{"compound": "Si2H6Se", "space_group": "#96", "method": "r²SCAN+rVV10 shifted to the HSE06 gap", "n_⊥c (λ = 589 nm)": 1.87, "index of refraction along c at a wavelength of 589 nm": 1.94}
{"compound": "AlSnF5 (aluminum tin fluoride)", "space_group": "#71", "method": "r²SCAN shifted to the HSE06 gap", "refractive index n along [100] at λ = 589 nm": 1.66, "refractive index n along [010] at λ = 589 nm": 1.62, "index of refraction along c at a wavelength of 589 nm": 1.60}
{"compound": "Na2SrThSe4", "space_group": "P2/m", "method": "r²SCAN+rVV10 shifted to the HSE06 gap", "principal refractive index at 589 nm (41° from a)": 2.35, "refractive index n along [010] at λ = 589 nm": 2.48, "n (λ = 589 nm, E at 22° to c)": 2.50}
{"compound": "Sc2CI2", "space_group": "#164", "method": "r²SCAN+rVV10 shifted to the HSE06 gap", "n_⊥c (λ = 589 nm)": 4.06, "index of refraction along c at a wavelength of 589 nm": 3.24}
{"compound": "Ca2TiWO6 (calcium titanium tungsten oxide)", "space_group": "#14", "method": "r²SCAN+U shifted to the HSE06 gap", "refractive index at 589 nm for light polarized at 25° to b": 0.82, "principal refractive index at 589 nm (26° from a)": 0.98, "refractive index along c* at a wavelength of 589 nm": 1.63}
{"compound": "K2GeSe3", "space_group": "#12", "method": "r²SCAN+rVV10 shifted to the HSE06 gap", "refractive index n along [010] at λ = 589 nm": 2.19, "principal refractive index at 589 nm (50° from a)": 2.26, "n (λ = 589 nm, E at 16° to c)": 2.29}
{"compound": "NaAlTeS", "space_group": "#9", "method": "r²SCAN+rVV10 shifted to the HSE06 gap", "n (λ = 589 nm, E at 7° to c)": 2.24, "refractive index n along [010] at λ = 589 nm": 2.38, "refractive index nearly perpendicular to (100) at a wavelength of 589 nm": 2.42}
{"compound": "Na2Hg(HF2)F4", "space_group": "#58", "method": "r²SCAN shifted to the HSE06 gap", "refractive index n along [100] at λ = 589 nm": 1.55, "refractive index n along [010] at λ = 589 nm": 1.55, "index of refraction along c at a wavelength of 589 nm": 1.73}
{"compound": "La(SO4)Br", "space_group": "#12", "method": "r²SCAN shifted to the HSE06 gap", "refractive index n along [010] at λ = 589 nm": 1.71, "n (λ = 589 nm, E at 5° to c)": 1.80, "refractive index nearly perpendicular to (100) at a wavelength of 589 nm": 1.84}
{"compound": "BiMnSn2Te5 (bismuth manganese tin telluride)", "space_group": "#4", "method": "r²SCAN+rVV10 shifted to the HSE06 gap", "refractive index n along [010] at λ = 589 nm": 4.14, "refractive index nearly perpendicular to (100) at a wavelength of 589 nm": 4.24, "n (λ = 589 nm, E at 4° to c)": 4.86}
{"compound": "Na2AgSbCl8", "space_group": "#10", "method": "r²SCAN+rVV10 shifted to the HSE06 gap", "refractive index n along [010] at λ = 589 nm": 1.79, "principal refractive index at 589 nm (40° from a)": 1.84, "n (λ = 589 nm, E at 36° to c)": 1.91}
{"compound": "C10H8ClN3O2", "space_group": "P-1", "method": "r²SCAN+rVV10 shifted to the HSE06 gap", "principal refractive index at 589 nm (29° from a)": 1.52, "refractive index at 589 nm for light polarized at 11° to b": 1.93, "n (λ = 589 nm, E at 47° to c)": 2.78}
{"compound": "CsNa2CrO4 (cesium sodium chromium oxide)", "space_group": "#121", "method": "r²SCAN+U shifted to the HSE06 gap", "n_⊥c (λ = 589 nm)": 1.81, "index of refraction along c at a wavelength of 589 nm": 1.79}
{"compound": "Ac2O2(CN2)", "space_group": "P-3m1", "method": "r²SCAN shifted to the HSE06 gap", "n_⊥c (λ = 589 nm)": 1.85, "index of refraction along c at a wavelength of 589 nm": 2.15}
{"compound": "C10H10Cl4N6Zn", "space_group": "#36", "method": "r²SCAN+rVV10 shifted to the HSE06 gap", "refractive index n along [100] at λ = 589 nm": 1.89, "refractive index n along [010] at λ = 589 nm": 1.77, "index of refraction along c at a wavelength of 589 nm": 1.61}
{"compound": "RbNd2CuS4 (rubidium neodymium copper sulfide)", "space_group": "#63", "method": "r²SCAN shifted to the HSE06 gap", "refractive index n along [100] at λ = 589 nm": 2.55, "refractive index n along [010] at λ = 589 nm": 2.43, "index of refraction along c at a wavelength of 589 nm": 2.64}
{"compound": "Tl(H2)(SH)", "space_group": "Pmc21", "method": "r²SCAN shifted to the HSE06 gap + spin-orbit coupling", "refractive index n along [100] at λ = 589 nm": 2.47, "refractive index n along [010] at λ = 589 nm": 2.14, "index of refraction along c at a wavelength of 589 nm": 2.36}
{"compound": "Ca4ErO(BO3)3", "space_group": "#8", "method": "r²SCAN shifted to the HSE06 gap", "n (λ = 589 nm, E at 19° to c)": 1.71, "refractive index n along [010] at λ = 589 nm": 1.73, "principal refractive index at 589 nm (30° from a)": 1.74}
{"compound": "Y4N2S3", "space_group": "#15", "method": "r²SCAN shifted to the HSE06 gap", "refractive index n along [100] at λ = 589 nm": 2.57, "refractive index n along [010] at λ = 589 nm": 2.61, "refractive index along c* at a wavelength of 589 nm": 2.64}
{"compound": "C10H10F2S2", "space_group": "P-1", "method": "r²SCAN+rVV10 shifted to the HSE06 gap", "refractive index at 589 nm for light polarized at 52° to b": 1.71, "principal refractive index at 589 nm (37° from a)": 1.83, "refractive index at 589 nm for light polarized at 40° to b": 1.92}
{"compound": "GaSeI", "space_group": "#29", "method": "r²SCAN+rVV10 shifted to the HSE06 gap", "refractive index n along [100] at λ = 589 nm": 2.43, "refractive index n along [010] at λ = 589 nm": 2.54, "index of refraction along c at a wavelength of 589 nm": 2.54}
{"compound": "In2SnSe5 (indium tin selenide)", "space_group": "#1", "method": "r²SCAN+rVV10 shifted to the HSE06 gap", "refractive index at 589 nm for light polarized at 22° to b": 2.76, "n (λ = 589 nm, E at 41° to c)": 3.02, "principal refractive index at 589 nm (16° from a)": 3.16}
{"compound": "BaWF7", "space_group": "P21/c", "method": "r²SCAN+U shifted to the HSE06 gap", "index of refraction along c at a wavelength of 589 nm": 1.62, "refractive index n along [100] at λ = 589 nm": 1.64, "refractive index n along [010] at λ = 589 nm": 1.65}
{"compound": "CaCoB14", "space_group": "Imma", "method": "r²SCAN shifted to the HSE06 gap", "refractive index n along [100] at λ = 589 nm": 4.38, "refractive index n along [010] at λ = 589 nm": 5.11, "index of refraction along c at a wavelength of 589 nm": 4.19}
{"compound": "TlSi3BO8", "space_group": "#2", "method": "r²SCAN shifted to the HSE06 gap", "n (λ = 589 nm, E at 30° to c)": 1.69, "refractive index at 589 nm for light polarized at 46° to b": 1.70, "principal refractive index at 589 nm (37° from a)": 1.71}
{"compound": "Rb3ReH8", "space_group": "I-42m", "method": "r²SCAN shifted to the HSE06 gap", "n_⊥c (λ = 589 nm)": 1.85, "index of refraction along c at a wavelength of 589 nm": 1.81}
{"compound": "C20H28Cu3N4O16", "space_group": "P-1", "method": "r²SCAN+rVV10 shifted to the HSE06 gap", "n (λ = 589 nm, E at 32° to c)": 1.56, "principal refractive index at 589 nm (29° from a)": 1.64, "refractive index at 589 nm for light polarized at 28° to b": 1.74}
{"compound": "FrLa2CuS4", "space_group": "Cmcm", "method": "r²SCAN+rVV10 shifted to the HSE06 gap", "refractive index n along [100] at λ = 589 nm": 2.52, "refractive index n along [010] at λ = 589 nm": 2.43, "index of refraction along c at a wavelength of 589 nm": 2.60}
{"compound": "Rb2Mn(SO4)2·6H2O", "space_group": "P21/c", "method": "r²SCAN+U shifted to the HSE06 gap", "refractive index nearly perpendicular to (100) at a wavelength of 589 nm": 1.50, "refractive index n along [010] at λ = 589 nm": 1.51, "n (λ = 589 nm, E at 5° to c)": 1.52, "lab value": "refractive index 1.4781 (single crystal, at 670.8 nm, middle principal value, 298 K, prism method)"}
{"compound": "Ca2BiCrO6 (calcium bismuth chromium oxide)", "space_group": "#11", "method": "r²SCAN+U shifted to the HSE06 gap", "refractive index n along [010] at λ = 589 nm": 2.36, "principal refractive index at 589 nm (23° from a)": 2.51, "n (λ = 589 nm, E at 23° to c)": 2.56}
{"compound": "Rb2CaCeS4 (rubidium calcium cerium sulfide)", "space_group": "#10", "method": "r²SCAN+rVV10 shifted to the HSE06 gap", "n (λ = 589 nm, E at 36° to c)": 2.16, "refractive index n along [010] at λ = 589 nm": 2.38, "principal refractive index at 589 nm (19° from a)": 2.44}
{"compound": "Fr2HgPdCl6 (francium mercury palladium chloride)", "space_group": "#139", "method": "r²SCAN+rVV10 shifted to the HSE06 gap", "n_⊥c (λ = 589 nm)": 2.17, "index of refraction along c at a wavelength of 589 nm": 2.51}